When Cs2PdHg2Cl8 (C2/m, #12) is calculated with HSE06 (remark: doubtful), the hole mass (harmonic mean over directions) is 5.224 m_e.

When C7H7IO4 (P-1, #2) is calculated with r2SCAN+D4 (remark: doubtful), the hole mass (harmonic mean over directions) is 2.324 m_e.

We ran EV93 on LiAlSnSe4 (I-4, #82) and found that its hole mass (harmonic mean over directions) is 0.606 m_e and its median energy of the optical transitions is 5.623 eV.

When PbCO3 (Pmmn, #59) is calculated with HSE06 (remark: doubtful), the hole mass (harmonic mean over directions) is 2.643 m_e.

When K3Tl2AuO2Te (P-4m2, #115) is calculated with HSE06 (remark: doubtful), the hole mass (harmonic mean over directions) is 0.767 m_e.

We ran PBEsol on K2SrTa2O7 (I4/mmm, #139) and found that its hole mass (harmonic mean over directions) is 1.832 m_e.

When ZrGeO4 (P4/nbm, #125) (under biaxial strain of +2% in the (001) plane, other dimensions fixed) is calculated with PBEsol (remark: doubtful), the hole mass (harmonic mean over directions) is 2.157 m_e.

When C20H19NO4 (P-1, #2) (under biaxial strain of -3.6% in the (010) plane, other dimensions fixed) is calculated with LDA (remark: doubtful), the hole mass (harmonic mean over directions) is 3.349 m_e.

We ran r2SCAN on CsBiSSe (R3m, #160) (under biaxial strain of +1.6% in the (0001) plane, other dimensions fixed) and found that its hole mass (harmonic mean over directions) is 0.949 m_e, its energy relative to the unstrained cell is 4.221 meV/atom and its mean in-plane stress, positive in tension is 1.259 GPa.

We ran PBEsol on Mg3HgTi4N8 (P1) and found that its hole mass (harmonic mean over directions) is 0.750 m_e.

When Li5PTe (P4/mmm, #123) is calculated with vdW-DF3-opt2, the hole mass (harmonic mean over directions) is 0.484 m_e.

When ordered AlSb0.6As0.4 (C2, #5) is calculated with TASK, the hole mass (harmonic mean over directions) is 0.303 m_e.